DFT results

ordered In0.5Al0.5GaO3 in R3; DFT (LDA); volume: 10 Å³ per atom